Simulation summary

According to HSE06 ΔSCF on r2SCAN+rVV10 geometries, a surface Hf atom (bonded to 6 O and H; 1.0 Å below the adsorbate-free surface's top heavy atom) beside reacted Si2H6 (split into H5Si2 (on Hf and O) and H (on Hf)) on clean monoclinic HfO2(001) slab (areal coverage of 0.95 per square nanometer) (remark: its lab check passed, but had no case like this; the surface is metastable, as it has a lower form; other products may be lower; less sure for a transition metal in a compound) has a Hf 4f7/2 binding energy shift relative to the substrate peak of -0.24 eV.